Computed values

compound	case	theory	remark	onset of the O K-edge absorption (where the cross-section reaches 0.25 Mb) [eV]	centroid of the O K-edge absorption (over 528 to 548 eV) [eV]	peak energy of the O K-edge absorption (the only peak) [eV]
a-Ga-Zn-O (cation ratio Ga:Zn = 5:1)	O atom (of a hydroxyl; neighbours Ga at 1.86 Å (which has 4 O), Ga at 1.90 Å (5 O); H at 0.983 Å; 0.98 Å from the defect) at interstitial H (charge +1; as a hydroxyl; nearest metals Ga at 2.4 Å, Ga at 2.6 Å, Ga at 2.6 Å, Ga at 2.8 Å and Ga at 3.4 Å), 1 eV broadening applied, energy calibrant: measured ZnO peak	LAK with a full core hole on r²SCAN geometries	such values missed their lab check; a learned potential made the glass; includes a lasting rearrangement of the glass	534.51	539.86	538.0